DFT results

HfGe₂ (space group No. 63), -4.5% (010) biaxial strain, out-of-plane dimension fixed
functional: r²SCAN
remark: without LO-TO splitting
maximum zone-center phonon frequency (no LO-TO splitting): 294 cm-1

Al₃Fe₂Mn (space group No. 123), under 12 GPa
functional: HSE06
average volume per atom: 11.6 Å3/atom

Sn2Si5Ge (space group Pm)
functional: PBEsol
longitudinal wave speed cL in a polycrystal: 5.773 km s⁻¹
aggregate shear-wave velocity VS: 3.355 km s⁻¹
Debye temperature (elastic): 386.7 K

Lu₂AsBi (space group No. 166), -1.2% equibiaxial strain in (0001)
functional: CHGNet 0.3.0 (machine-learned potential)
remark: doubtful: it relaxed to a cell whose proportions differ from the given one's by over 8%; without LO-TO splitting
maximum zone-center phonon frequency (no LO-TO splitting): 150 cm-1